Simulation summary

VMn (Pm-3m) by r2SCAN+rVV10 → magnetization M 0.10 Bohr magnetons per atom
Ge2N2S (Cmc21) by HSE06 → magnetization M 0.00 Bohr magnetons per atom
CClSr (C2/m) by r2SCAN+rVV10 → magnetization M 0.00 Bohr magnetons per atom
Cl6Cs2Ge (Fm-3m) by r2SCAN+rVV10 → magnetization M 0.00 Bohr magnetons per atom
Al4Ba (I4/mmm) by PBE → magnetization M 0.00 Bohr magnetons per atom
Ca2InPt (Fm-3m) by PBE → magnetization M 0.00 Bohr magnetons per atom
AlNaSi (P4/nmm) by PBE → magnetization M 0.00 Bohr magnetons per atom
H4MgO4P3Rb3 (P-1) by r2SCAN → magnetization M 0.00 Bohr magnetons per atom
ZrCu4Ga2Al6 (Immm) by PBE → magnetization M 0.00 Bohr magnetons per atom
CHf2Tl2 (P-3m1) by r2SCAN+rVV10 → magnetization M 0.00 Bohr magnetons per atom
Li2MgTi2N4 (P-4m2) by r2SCAN → magnetization M 0.00 Bohr magnetons per atom
Ni2Si2Y (I4/mmm) by r2SCAN → magnetization M 0.00 Bohr magnetons per atom
N2TeU2 (P-3m1) by r2SCAN → magnetization M 0.00 Bohr magnetons per atom
NdO4P (I41/amd) by r2SCAN (remark: 4f moments left out) → magnetization M 0.00 Bohr magnetons per atom
LaP2Pt2 (P4/nmm) by r2SCAN → magnetization M 0.00 Bohr magnetons per atom
NiTh (P21/m) by PBE → magnetization M 0.00 Bohr magnetons per atom